Mg2TaPd3Sb3 in Cc, No. 9 was studied in r²SCAN, where its mean electron effective mass equals 0.68 electron masses.
C30H30N2O16Tm2 in P-1, No. 2 was studied in r2SCAN+rVV10, where its electrons per atom (filled shells, N 2p) equals 2.9, its band centre from the valence band top (filled shells, N 2p) equals -3.94 eV, its electrons per atom (filled shells, H 1s) equals 0.6, its band centre from the valence band top (filled shells, H 1s) equals -5.06 eV, its electrons per atom (filled shells, Tm 5d) equals 1.1 and its band centre from the valence band top (filled shells, Tm 5d) equals -3.65 eV.
Ti3Ga2Al in Cmmm, No. 65 was studied in r²SCAN, where its bulk modulus equals 126 GPa.
Within r²SCAN, ScNi in Pm-3m, No. 221 (remark: metallic, and in good metals electrons carry most of the heat) is found to have an electronic thermal conductivity by Wiedemann Franz at 300 K of 88 W/(m K), a bulk over shear modulus of 2.40, a longitudinal sound speed of 5.74 km/s, a transverse sound speed of 2.97 km/s, a mean sound speed of 3.33 km/s, a Debye temperature of 397 K and a minimum lattice thermal conductivity of 1.0 W/(m K).
Within r²SCAN, YTiNi2 in P4/mmm, No. 123 is found to have a unscreened plasma energy of free electrons of 4.46 eV, a least unscreened plasma energy over polarisations of 2.93 eV, a lowest plasmon of 14.14 eV, a plasmonic quality −ε1/ε2 at 633 nm of 0.01, a sunlight absorbed by an opaque piece of 43 % and a daylight through a 10 nm film of 29 %.
LuCu2Si2 in I4/mmm, No. 139 was studied in r²SCAN, where its wavelength (dip in reflectance) equals 510 nm and its reflectance (dip in reflectance) equals 43 %.
Within r²SCAN, RhAu5 in Amm2, No. 38 is found to have a volume of 16.9 Å³ per atom.
Within r²SCAN, Ba2Au4In3Bi in P-4m2 is found to have a permittivity at 633 nm (ε1) of -10 and a permittivity at 633 nm (ε2) of 17.
defect chalcopyrite CdIn2Te4 in I-4 was studied in r2SCAN+SOC, where its valence split off energy equals 0.80 eV, its valence spin splitting equals 0.00 meV, its valence spin splitting coefficient α equals 0.20 eV Å, its conduction spin splitting equals 0.00 meV and its conduction spin splitting coefficient α equals 0.22 eV Å.
Within r2SCAN+U, KPuVBr6 in P-31c is found to have a net magnetic moment of 0.89 μB per atom.
CaMgGa in Pnma, No. 62 was studied in r²SCAN, where its plasma frequency equals 3.45 eV, its rms Fermi velocity equals 4.15 ×10⁵ m/s, its resistivity times mean free path equals 18.4 ×10⁻¹⁶ Ω m², its lowest plasma frequency equals 3.07 eV, its highest plasma frequency equals 4.02 eV and its resistivity times mean free path along best axis equals 13.9 ×10⁻¹⁶ Ω m².
Tl3GeF7 in Cm, No. 8 was studied in r2SCAN+rVV10, where its nearest neighbours (Ge–F) equals 1.79 Å and its nearest neighbours (Tl–F) equals 2.36 Å.
Within r²SCAN, La2FeCoGe2C in Cm (remark: metallic, and in good metals electrons carry most of the heat) is found to have a bulk over shear modulus of 1.75, a longitudinal sound speed of 4.61 km/s, a transverse sound speed of 2.63 km/s, a mean sound speed of 2.92 km/s, a Debye temperature of 327 K and a minimum lattice thermal conductivity of 0.78 W/(m K).
BaCaPt2Sn2 in P-3m1 was studied in r²SCAN, where its states at the Fermi level per eV per atom of its element (Ba 5d) equals 0.58, its states at the Fermi level per eV per atom of its element (Ca 3d) equals 0.36, its states at the Fermi level per eV per atom of its element (Pt 5d) equals 0.40, its states at the Fermi level per eV per atom of its element (Sn 5s) equals 0.025 and its states at the Fermi level per eV per atom of its element (Sn 5p) equals 1.01.
C12H16CoN2O6 in C2/c, No. 15 was studied in r2SCAN+rVV10, where its volume equals 9.0 Å³ per atom.
Within r2SCAN+U, V8O15 in P-1 is found to have a net magnetic moment of 0.43 μB per atom.